Calculated properties

Calculations on the bcc Mo(110) / 7.1 F atoms per nm² / bcc W(110) junction (bottom-to-top order, ≤0.3% strain, close-packed directions aligned) with r²SCAN (remark: an idealized interface) yield a net Bader charge per area of the F of -5.2 e/nm².